DFT results

Q: What does HSE give for the (001) face of AsAuTe (Pnma, no. 62) (8.6 Å film) (remark: doubtful: this k-mesh is coarse for a metal)?
A: The work function φ is 5.16 eV.

Task: estimate the r²SCAN result for a zirconium dopant on a lanthanum site (next to 3 Rh) in CoLa₈Rh₃ (R3̄m, no. 166) (1 in 16).
Answer: substitution energy E_sub 0.81 eV

Q: What does r²SCAN give for Cu₂LaO₂SSbSe (Imm2, no. 44)?
A: The electron effective mass is 0.41 m_0.

Q: What does r2SCAN-L give for PPt₅Sn (P4/mmm, no. 123)?
A: The density of states N(E) averaged over approximately EF ± 0.4 eV is 0.372 states/eV per atom.